Calculated properties

HSE06 run on HfSe2O8 (space group P-3m1) finished: electronic permittivity = 3.00, refractive index = 1.73, birefringence = 0.061, reflectance below the gap = 0.072, electronic polarisability = 15.2 Å³ per formula unit
r²SCAN and r²SCAN+rVV10 run on MgSrTe2 (space group R-3m) finished: electronic permittivity = 6.35, ionic permittivity = 8.10, refractive index = 2.52, birefringence = 0.020, reflectance below the gap = 0.187, electronic polarisability = 19.1 Å³ per formula unit
HSE06 run on Ga3LaSrO7 (space group Cmm2) finished: electronic permittivity = 3.25, refractive index = 1.80, birefringence = 0.038, reflectance below the gap = 0.082, electronic polarisability = 17.7 Å³ per formula unit; vs measured: Ga3LaSrO7 (melilite, P-421m): refractive index 1.82 (single crystal, at 633 nm, Pr-doped)
r2SCAN run on MgSnN2 (space group I-42d) finished: electronic permittivity = 5.65, ionic permittivity = 3.93, refractive index = 2.38, birefringence = 0.083, reflectance below the gap = 0.166, electronic polarisability = 8.10 Å³ per formula unit
r²SCAN and r²SCAN+rVV10 run on NaBO4H4 (space group P2_1/c) finished: electronic permittivity = 2.22, ionic permittivity = 2.33, refractive index = 1.49, birefringence = 0.044, reflectance below the gap = 0.039, electronic polarisability = 5.79 Å³ per formula unit; vs measured: NaBO4H4 (P-1): refractive index 1.439 (at 589 nm, least principal value)
HSE06 run on PbCl2-type ThS2 (space group Pnma) finished: electronic permittivity = 7.90, refractive index = 2.81, birefringence = 0.009, reflectance below the gap = 0.226, electronic polarisability = 11.3 Å³ per formula unit
HSE06 run on ZrCa2O4 (space group Pbam) finished: electronic permittivity = 3.60, refractive index = 1.90, birefringence = 0.084, reflectance below the gap = 0.096, electronic polarisability = 10.3 Å³ per formula unit
HSE06 run on Fe2VO7P (space group Cm) finished: electronic permittivity = 4.24, refractive index = 2.06, birefringence = 0.157, reflectance below the gap = 0.120, electronic polarisability = 15.8 Å³ per formula unit